DFT results

Formula  Symmetry  Functional  Temperature derivative of thermal pressure in the a direction at 300 K [MPa/K]  Compressive thermal stress along b per unit temperature rise in a fixed cell at 300 K [MPa/K]  c-axis thermal pressure coefficient at 300 K [MPa/K]
Y5Ni2Bi  I4/mcm  r²SCAN  2.9  2.9  2.9
chalcopyrite MgSiAs2  I-42d  r²SCAN  1.2  1.2  0.73